Computed values

Within ωB97X-D3(BJ), the initial complex formed between Ta(NH2)2I3 and NH3 in the gas phase before protolytic cleavage to Ta(NH2)3I2 and HI (S = 0) is found to have a Ta-I distance (bond that the reaction breaks) of 2.72 Å, a Ta-I Mayer bond order (bond that the reaction breaks) of 1.00, a H-N distance (bond that the reaction breaks) of 1.02 Å, a H-N Mayer bond order (bond that the reaction breaks) of 0.96, a Ta-N distance (bond that the reaction forms) of 2.35 Å and a Ta-N Mayer bond order (bond that the reaction forms) of 0.44.